First-principles data

Q: What does HSE06 + transition-state theory with a kT/h prefactor give for an As dangling bond (backed by one Al, one Ga and one In) near the interface of Al2O3 on As-terminated In0.5Ga0.5As(001) (1.0 Å into the In0.5Ga0.5As from interface 2, the lower As-terminated (001) face of In0.5Ga0.5As against Al2O3, total charge 0, reaction: As• + H2 → As-H + H) (remark: one path at one site in one model; the dangling bond's spin starts on another atom; the released atom ends up bonded, not free; not checked against measurements)?
A: The lg(k$_{f}$/s⁻¹), ZPE-corrected, at 125 °C is 2.7 and the lg(k$_{f}$/s⁻¹), ZPE-corrected, at 400 °C is 7.1.

Q: What does RPBE + transition-state theory with a kT/h prefactor give for a Si dangling bond (backed by three Si, a model of the Pb1 centre) near the interface of Si(001) surface covered with Si$_{4}$O$_{5}$N$_{2}$ (1.0 Å into the Si from interface 2, total charge 0, reaction: Si-H + HF → Si-F + H2) (remark: one path at one site in one model; not checked against measurements)?
A: The lg(k$_{f}$/s⁻¹), ZPE-corrected, at 125 °C is -0.9, the lg(k$_{f}$/s⁻¹), ZPE-corrected, at 400 °C is 5.0, the log10(k$_{reverse}$ [s⁻¹]) at 125 °C, incl. ZPE is -7.5 and the log10(k$_{reverse}$ [s⁻¹]) at 400 °C, incl. ZPE is 1.0.

Task: estimate the r²SCAN + transition-state theory with a kT/h prefactor result for near-interface oxygen vacancy in a-Al$_{2}$O$_{3}$/a-In$_{3}$GaZn$_{2}$O$_{8}$ (1.4 Å into the amorphous Al2O3 from interface 2, total charge 0, reaction: the O vacancy + H2 → 2 H on its cations) (remark: one path at one site in one model; the reactants have a lower arrangement; not checked against measurements).
Answer: lg(k$_{f}$/s⁻¹), ZPE-corrected, at 125 °C 5.3 and lg(k$_{f}$/s⁻¹), ZPE-corrected, at 400 °C 8.6

Q: What does HSE06 + transition-state theory with a kT/h prefactor give for an O vacancy near the interface of orthorhombic Hf0.5Zr0.5O2(100) on amorphous SiO2 (3.0 Å into the orthorhombic Hf0.5Zr0.5O2 from interface 1, total charge +1, reaction: H in the O vacancy → the vacancy + H on a nearby anion) (remark: one path at one site in one model; not checked against measurements)?
A: The lg(k$_{f}$/s⁻¹), ZPE-corrected, at 125 °C is -25.1, the lg(k$_{f}$/s⁻¹), ZPE-corrected, at 400 °C is -9.3, the log10(k$_{reverse}$ [s⁻¹]) at 125 °C, incl. ZPE is -1.0 and the log10(k$_{reverse}$ [s⁻¹]) at 400 °C, incl. ZPE is 4.9.

Q: What does RPBE + transition-state theory with a kT/h prefactor give for a regular Si-O bond near the interface of SiO2 on the polar faces of GaN (1.3 Å into the amorphous SiO2 from interface 1, the Ga face, (0001), of GaN against SiO2, total charge 0, reaction: among the atoms of Si-O + H2, a step that breaks Ga-O and H-H and forms Ga-H and O-H) (remark: one path at one site in one model; a more direct path may be much lower; not checked against measurements)?
A: The lg(k$_{f}$/s⁻¹), ZPE-corrected, at 125 °C is -18.8, the lg(k$_{f}$/s⁻¹), ZPE-corrected, at 400 °C is -5.6, the log10(k$_{reverse}$ [s⁻¹]) at 125 °C, incl. ZPE is -15.3 and the log10(k$_{reverse}$ [s⁻¹]) at 400 °C, incl. ZPE is -3.5.

Task: estimate the RPBE + transition-state theory with a kT/h prefactor result for Si_db (back-bonded to two Si and one O) in the vicinity of the interface of HfO$_{2}$/SiO$_{2}$ on a Si(001) substrate (model no. 2) (0.5 Å into the Si from interface 4, the lower (001) face of Si against SiO2, total charge 0, reaction: Si• + H2 → Si-H + H) (remark: one path at one site in one model; the released atom ends up bonded, not free; the same calculation in HSE06 missed its lab check).
Answer: lg(k$_{f}$/s⁻¹), ZPE-corrected, at 125 °C 1.5, lg(k$_{f}$/s⁻¹), ZPE-corrected, at 400 °C 6.4, log10(k$_{reverse}$ [s⁻¹]) at 125 °C, incl. ZPE 3.5 and log10(k$_{reverse}$ [s⁻¹]) at 400 °C, incl. ZPE 7.6

Q: What does HSE06 + transition-state theory with a kT/h prefactor give for non-defect Al-O bond near the interface of a-InGaZn$_{4}$O$_{7}$ covered by a-Al$_{2}$O$_{3}$ (1.3 Å into the amorphous Al2O3 from interface 2, total charge 0, reaction: among the atoms of Al-O + HF, a step that breaks Ga-O, In-O, Zn-F, Zn-O, O-Al, O-H, Al-O and Al-O and forms In-O, Zn-O, O-Al, O-H, O-Al, Al-O, Al-F and Al-F) (remark: one path at one site in one model; a more direct path may be much lower; more than one step, with one saddle converged; not checked against measurements)?
A: The lg(k$_{f}$/s⁻¹), ZPE-corrected, at 125 °C is -8.4, the lg(k$_{f}$/s⁻¹), ZPE-corrected, at 400 °C is 0.6, the log10(k$_{reverse}$ [s⁻¹]) at 125 °C, incl. ZPE is -3.0 and the log10(k$_{reverse}$ [s⁻¹]) at 400 °C, incl. ZPE is 3.7.

Q: What does RPBE + transition-state theory with a kT/h prefactor give for an N dangling bond (backed by three Ga) near the interface of SiO2 on the polar faces of Al0.25Ga0.75N (1.0 Å into the Al0.25Ga0.75N from interface 2, the N face, (000-1), of Al0.25Ga0.75N against SiO2, total charge 0, reaction: N• + H2 → N-H + H) (remark: one path at one site in one model; not checked against measurements)?
A: The lg(k$_{f}$/s⁻¹), ZPE-corrected, at 125 °C is 10.6, the lg(k$_{f}$/s⁻¹), ZPE-corrected, at 400 °C is 11.8, the log10(k$_{reverse}$ [s⁻¹]) at 125 °C, incl. ZPE is 5.0 and the log10(k$_{reverse}$ [s⁻¹]) at 400 °C, incl. ZPE is 8.4.

Task: estimate the HSE06 + transition-state theory with a kT/h prefactor result for an N dangling bond (backed by two Ga and one Al) near the interface of Si3N4 on the polar faces of Al0.25Ga0.75N (0.8 Å into the Al0.25Ga0.75N from interface 2, the N face, (000-1), of Al0.25Ga0.75N against Si3N4, total charge +1, reaction: N-H + H on an anion → bare N + H2) (remark: one path at one site in one model; an end point may not be fully relaxed; more than one step, with one saddle converged; the path dips below its start; a lower spin state wasn't relaxed; not checked against measurements).
Answer: lg(k$_{f}$/s⁻¹), ZPE-corrected, at 125 °C -58.8 and lg(k$_{f}$/s⁻¹), ZPE-corrected, at 400 °C -29.3

Q: What does HISS + transition-state theory with a kT/h prefactor give for a threefold-coordinated Si atom with one dangling bond and three Si neighbours, near the interface between HfO$_{2}$ and Si(001) (0.7 Å into the Si from interface 2, the lower (001) face of Si against HfO2, total charge +1, reaction: Si-H + H on an anion → bare Si + H2) (remark: one path at one site in one model; may include a change elsewhere in the stack; the same calculation in HSE06 missed its lab check)?
A: The lg(k$_{f}$/s⁻¹), ZPE-corrected, at 125 °C is -11.9 and the lg(k$_{f}$/s⁻¹), ZPE-corrected, at 400 °C is -1.6.

Q: What does r²SCAN + transition-state theory with a kT/h prefactor give for an O vacancy near the interface of amorphous La2O3 on amorphous SiO2 (2.4 Å into the amorphous La2O3 from interface 1, total charge +1, reaction: H in the O vacancy → the vacancy + H on a nearby anion) (remark: one path at one site in one model; may include a change elsewhere in the stack; a lower spin state wasn't relaxed; not checked against measurements)?
A: The lg(k$_{f}$/s⁻¹), ZPE-corrected, at 125 °C is -17.3, the lg(k$_{f}$/s⁻¹), ZPE-corrected, at 400 °C is -4.7, the log10(k$_{reverse}$ [s⁻¹]) at 125 °C, incl. ZPE is 7.2 and the log10(k$_{reverse}$ [s⁻¹]) at 400 °C, incl. ZPE is 9.8.

Task: estimate the r²SCAN+rVV10 + transition-state theory with a kT/h prefactor result for a threefold-coordinated Si atom with one dangling bond and three Si neighbours, near the interface between Si$_{2}$N$_{2}$O and Si(001) (1.0 Å into the Si from interface 2, total charge 0, reaction: Si-H + H′2 → Si-H′ + HH′) (remark: one path at one site in one model; the same calculation in HSE06 missed its lab check).
Answer: lg(k$_{f}$/s⁻¹), ZPE-corrected, at 125 °C -10.3, lg(k$_{f}$/s⁻¹), ZPE-corrected, at 400 °C -0.6, log10(k$_{reverse}$ [s⁻¹]) at 125 °C, incl. ZPE -10.3 and log10(k$_{reverse}$ [s⁻¹]) at 400 °C, incl. ZPE -0.6

Q: What does r²SCAN + transition-state theory with a kT/h prefactor give for O vacancy close to the GaN(0001)/Al$_{2}$O$_{3}$ interface (4.8 Å into the amorphous Al2O3 from interface 1, the Ga face, (0001), of GaN against Al2O3, total charge 0, reaction: the O vacancy + H2 → 2 H on its cations) (remark: one path at one site in one model; not checked against measurements)?
A: The lg(k$_{f}$/s⁻¹), ZPE-corrected, at 125 °C is 1.2, the lg(k$_{f}$/s⁻¹), ZPE-corrected, at 400 °C is 6.2, the log10(k$_{reverse}$ [s⁻¹]) at 125 °C, incl. ZPE is -13.4 and the log10(k$_{reverse}$ [s⁻¹]) at 400 °C, incl. ZPE is -2.4.

Task: estimate the HSE06 + transition-state theory with a kT/h prefactor result for a regular Si-O bond near the interface of HfO2/SiO2 on Si0.75Ge0.25(001) strained to Si (0.5 Å into the amorphous SiO2 from interface 1, the upper (001) face of Si0.75Ge0.25 against SiO2, total charge 0, reaction: Si-O + NH3 → Si-NH2 + H-O) (remark: one path at one site in one model; may include a change elsewhere in the stack; not checked against measurements).
Answer: lg(k$_{f}$/s⁻¹), ZPE-corrected, at 125 °C -24.4 and lg(k$_{f}$/s⁻¹), ZPE-corrected, at 400 °C -8.9

Q: What does HISS + transition-state theory with a kT/h prefactor give for a silicon dangling bond with two O back-bonds and one Si back-bond near the SiO$_{2}$/Si(110) interface (1.4 Å into the amorphous SiO2 from interface 1, total charge -1, reaction: Si-H + H in a bond of the channel → bare Si + H2) (remark: one path at one site in one model; the bonds that change differ from those named; the same calculation in HSE06 missed its lab check)?
A: The lg(k$_{f}$/s⁻¹), ZPE-corrected, at 125 °C is -10.5 and the lg(k$_{f}$/s⁻¹), ZPE-corrected, at 400 °C is -0.7.

Q: What does r²SCAN + transition-state theory with a kT/h prefactor give for an O vacancy near the interface of monoclinic HfO2(001) on amorphous SiO2 (2.2 Å into the amorphous SiO2 from interface 1, total charge 0, reaction: among the atoms of Si-Si + HF, a step that breaks Hf-F, O-Si, Si-F, Si-O and Si-H and forms Si-H and Si-F) (remark: one path at one site in one model; a more direct path may be much lower; not checked against measurements)?
A: The lg(k$_{f}$/s⁻¹), ZPE-corrected, at 125 °C is -14.9, the lg(k$_{f}$/s⁻¹), ZPE-corrected, at 400 °C is -3.3, the log10(k$_{reverse}$ [s⁻¹]) at 125 °C, incl. ZPE is 7.9 and the log10(k$_{reverse}$ [s⁻¹]) at 400 °C, incl. ZPE is 10.2.

Task: estimate the r²SCAN + transition-state theory with a kT/h prefactor result for the •Ga≡As3 defect near the HfO$_{2}$/GaAs(110) interface (1.0 Å into the GaAs from interface 1, the upper (110) face of GaAs against HfO2, total charge 0, reaction: Ga• + H2 → Ga-H + H) (remark: one path at one site in one model; the H2 is bound to the site; the released atom ends up bonded, not free; not checked against measurements).
Answer: lg(k$_{f}$/s⁻¹), ZPE-corrected, at 125 °C 5.1 and lg(k$_{f}$/s⁻¹), ZPE-corrected, at 400 °C 8.5

Task: estimate the r²SCAN + transition-state theory with a kT/h prefactor result for a Si dangling bond (backed by one Ge, one O and one Si) near the interface of HfO$_{2}$/SiO$_{2}$ on Si$_{0.5}$Ge$_{0.5}$(001) strained to Si (0.7 Å into the Si0.5Ge0.5 from interface 1, the upper (001) face of Si0.5Ge0.5 against SiO2, total charge 0, reaction: Si• + H2 → Si-H + H) (remark: one path at one site in one model; the released atom ends up bonded, not free; the same calculation in HSE06 missed its lab check).
Answer: lg(k$_{f}$/s⁻¹), ZPE-corrected, at 125 °C 3.4, lg(k$_{f}$/s⁻¹), ZPE-corrected, at 400 °C 7.5, log10(k$_{reverse}$ [s⁻¹]) at 125 °C, incl. ZPE 6.4 and log10(k$_{reverse}$ [s⁻¹]) at 400 °C, incl. ZPE 9.3

Task: estimate the r²SCAN + transition-state theory with a kT/h prefactor result for an O vacancy near the interface of amorphous HfO2 on amorphous In3GaZn2O8 (2.0 Å into the amorphous In3GaZn2O8 from interface 2, total charge +1, reaction: H in the O vacancy → the vacancy + H on a nearby anion) (remark: one path at one site in one model; may include a change elsewhere in the stack; an end point may not be fully relaxed; not checked against measurements).
Answer: lg(k$_{f}$/s⁻¹), ZPE-corrected, at 125 °C -3.5, lg(k$_{f}$/s⁻¹), ZPE-corrected, at 400 °C 3.4, log10(k$_{reverse}$ [s⁻¹]) at 125 °C, incl. ZPE 0.1 and log10(k$_{reverse}$ [s⁻¹]) at 400 °C, incl. ZPE 5.5

Task: estimate the r²SCAN+rVV10 + transition-state theory with a kT/h prefactor result for a C dangling bond (backed by three Si, a C adatom over a second-layer C) near the interface of nitrided SiO2 on the polar faces of 4H-SiC (0.5 Å into the amorphous SiO2 from interface 1, the Si face, (0001), of 4H-SiC against nitrided SiO2, total charge 0, reaction: C• + H2 → C-H + H) (remark: one path at one site in one model; the same calculation in HSE06 missed its lab check).
Answer: lg(k$_{f}$/s⁻¹), ZPE-corrected, at 125 °C 9.4, lg(k$_{f}$/s⁻¹), ZPE-corrected, at 400 °C 11.1, log10(k$_{reverse}$ [s⁻¹]) at 125 °C, incl. ZPE 9.7 and log10(k$_{reverse}$ [s⁻¹]) at 400 °C, incl. ZPE 11.3

Task: estimate the HISS + transition-state theory with a kT/h prefactor result for N vacancy close to the GaN(0001)/Al$_{2}$SiO$_{5}$ interface (1.5 Å into the GaN from interface 1, the Ga face, (0001), of GaN against Al2SiO5, total charge +1, reaction: the N vacancy + H2 → 2 H on its cations) (remark: one path at one site in one model; not checked against measurements).
Answer: lg(k$_{f}$/s⁻¹), ZPE-corrected, at 125 °C 9.3, lg(k$_{f}$/s⁻¹), ZPE-corrected, at 400 °C 11.0, log10(k$_{reverse}$ [s⁻¹]) at 125 °C, incl. ZPE -10.2 and log10(k$_{reverse}$ [s⁻¹]) at 400 °C, incl. ZPE -0.5

Task: estimate the HISS + transition-state theory with a kT/h prefactor result for a regular O atom near the interface of amorphous HfO2 on amorphous InGaZn4O7 (0.1 Å into the amorphous InGaZn4O7 from interface 2, total charge +1, reaction: O-H → H on another O, sought towards the channel's middle) (remark: one path at one site in one model; not checked against measurements).
Answer: lg(k$_{f}$/s⁻¹), ZPE-corrected, at 125 °C 8.5, lg(k$_{f}$/s⁻¹), ZPE-corrected, at 400 °C 10.5, log10(k$_{reverse}$ [s⁻¹]) at 125 °C, incl. ZPE 7.4 and log10(k$_{reverse}$ [s⁻¹]) at 400 °C, incl. ZPE 9.9

Q: What does HISS + transition-state theory with a kT/h prefactor give for the •Ga≡N3 defect near the HfO$_{2}$/GaN(0001) interface (0.7 Å into the GaN from interface 1, the Ga face, (0001), of GaN against HfO2, total charge +1, reaction: Ga-H + H on an anion → bare Ga + H2) (remark: one path at one site in one model; not checked against measurements)?
A: The lg(k$_{f}$/s⁻¹), ZPE-corrected, at 125 °C is 2.8, the lg(k$_{f}$/s⁻¹), ZPE-corrected, at 400 °C is 7.2, the log10(k$_{reverse}$ [s⁻¹]) at 125 °C, incl. ZPE is 6.8 and the log10(k$_{reverse}$ [s⁻¹]) at 400 °C, incl. ZPE is 9.5.

Q: What does HSE06 + transition-state theory with a kT/h prefactor give for ordinary oxygen site in the vicinity of the interface of amorphous Al$_{2}$O$_{3}$ on amorphous InGa$_{3}$Zn$_{2}$O$_{8}$ (0.7 Å into the amorphous Al2O3 from interface 1, total charge +1, reaction: O-H → H on another O, sought towards the channel's middle) (remark: one path at one site in one model; the reactants have a lower arrangement; not checked against measurements)?
A: The lg(k$_{f}$/s⁻¹), ZPE-corrected, at 125 °C is 9.9 and the lg(k$_{f}$/s⁻¹), ZPE-corrected, at 400 °C is 11.4.

Task: estimate the HSE06 + transition-state theory with a kT/h prefactor result for a regular O atom near the interface of amorphous HfO2 on amorphous InGaZnO4 (0.0 Å into the amorphous HfO2 from interface 1, total charge +1, reaction: O-H → H on another O, sought towards the channel's middle) (remark: one path at one site in one model; may include a change elsewhere in the stack; not checked against measurements).
Answer: lg(k$_{f}$/s⁻¹), ZPE-corrected, at 125 °C 10.1, lg(k$_{f}$/s⁻¹), ZPE-corrected, at 400 °C 11.5, log10(k$_{reverse}$ [s⁻¹]) at 125 °C, incl. ZPE 10.8 and log10(k$_{reverse}$ [s⁻¹]) at 400 °C, incl. ZPE 11.9

Q: What does HSE06 + transition-state theory with a kT/h prefactor give for a Si dangling bond (backed by two Si and one Ge, a centre of the Pb family) near the interface of SiO$_{2}$ on biaxially strained Si$_{0.75}$Ge$_{0.25}$(001) (in-plane lattice constant of Si) (0.9 Å into the Si0.75Ge0.25 from interface 1, total charge 0, reaction: Si-H → H in one of that atom's back bonds) (remark: one path at one site in one model; this method missed its lab check)?
A: The lg(k$_{f}$/s⁻¹), ZPE-corrected, at 125 °C is -9.4 and the lg(k$_{f}$/s⁻¹), ZPE-corrected, at 400 °C is 0.0.

Task: estimate the HSE06 + transition-state theory with a kT/h prefactor result for a normal As-As bond close to the interface between Al$_{2}$O$_{3}$ and the As-terminated GaAs(001) surface (1.0 Å into the GaAs from interface 1, the upper As-terminated (001) face of GaAs against Al2O3, total charge 0, reaction: As-As + H2 → As-H + H-As) (remark: one path at one site in one model; not checked against measurements).
Answer: lg(k$_{f}$/s⁻¹), ZPE-corrected, at 125 °C -5.4, lg(k$_{f}$/s⁻¹), ZPE-corrected, at 400 °C 2.3, log10(k$_{reverse}$ [s⁻¹]) at 125 °C, incl. ZPE 0.5 and log10(k$_{reverse}$ [s⁻¹]) at 400 °C, incl. ZPE 5.8

Task: estimate the HSE06 + transition-state theory with a kT/h prefactor result for a threefold-coordinated Ge atom with one dangling bond and three Ge neighbours, near the interface between GeO$_{2}$ and Ge(001) (0.9 Å into the Ge from interface 1, total charge 0, reaction: Ge-H + HF → Ge-F + H2) (remark: one path at one site in one model; may include a change elsewhere in the stack; not checked against measurements).
Answer: lg(k$_{f}$/s⁻¹), ZPE-corrected, at 125 °C -7.9, lg(k$_{f}$/s⁻¹), ZPE-corrected, at 400 °C 0.9, log10(k$_{reverse}$ [s⁻¹]) at 125 °C, incl. ZPE -5.5 and log10(k$_{reverse}$ [s⁻¹]) at 400 °C, incl. ZPE 2.2

Task: estimate the HSE06 + transition-state theory with a kT/h prefactor result for a threefold-coordinated Si atom with one dangling bond and three Si neighbours, near the interface between Al$_{2}$O$_{3}$ and Si(001) (0.5 Å into the Si from interface 2, the lower (001) face of Si against Al2O3, total charge 0, reaction: Si• + H2 → Si-H + H) (remark: one path at one site in one model; the released atom ends up bonded, not free; this method missed its lab check).
Answer: lg(k$_{f}$/s⁻¹), ZPE-corrected, at 125 °C 1.9, lg(k$_{f}$/s⁻¹), ZPE-corrected, at 400 °C 6.6, log10(k$_{reverse}$ [s⁻¹]) at 125 °C, incl. ZPE 2.5 and log10(k$_{reverse}$ [s⁻¹]) at 400 °C, incl. ZPE 7.0

Q: What does HISS + transition-state theory with a kT/h prefactor give for a Si dangling bond (backed by two Si and one Ge, a centre of the Pb family) near the interface of SiO2 on Si0.5Ge0.5(001) strained to Si (0.9 Å into the Si0.5Ge0.5 from interface 1, total charge +1, reaction: Si-H + H on an anion → bare Si + H2) (remark: one path at one site in one model; the reactants have a lower arrangement; the same calculation in HSE06 missed its lab check)?
A: The lg(k$_{f}$/s⁻¹), ZPE-corrected, at 125 °C is 5.2 and the lg(k$_{f}$/s⁻¹), ZPE-corrected, at 400 °C is 8.6.

Q: What does HSE06 + transition-state theory with a kT/h prefactor give for ordinary oxygen site in the vicinity of the interface of amorphous HfO$_{2}$ on amorphous InGa$_{3}$Zn$_{2}$O$_{8}$ (1.7 Å into the amorphous InGa3Zn2O8 from interface 2, total charge +1, reaction: O-H → H on another O, sought towards the channel's middle) (remark: one path at one site in one model; not checked against measurements)?
A: The lg(k$_{f}$/s⁻¹), ZPE-corrected, at 125 °C is 8.1, the lg(k$_{f}$/s⁻¹), ZPE-corrected, at 400 °C is 10.3, the log10(k$_{reverse}$ [s⁻¹]) at 125 °C, incl. ZPE is 0.1 and the log10(k$_{reverse}$ [s⁻¹]) at 400 °C, incl. ZPE is 5.6.

Task: estimate the RPBE + transition-state theory with a kT/h prefactor result for an O vacancy near the interface of amorphous SiO$_{2}$ on single-layer MoS$_{2}$ (2.5 Å into the amorphous SiO2 from interface 1, total charge 0, reaction: Si-Si + H2 → Si-H + H-Si) (remark: one path at one site in one model; not checked against measurements).
Answer: lg(k$_{f}$/s⁻¹), ZPE-corrected, at 125 °C -14.6, lg(k$_{f}$/s⁻¹), ZPE-corrected, at 400 °C -3.2, log10(k$_{reverse}$ [s⁻¹]) at 125 °C, incl. ZPE -28.2 and log10(k$_{reverse}$ [s⁻¹]) at 400 °C, incl. ZPE -11.2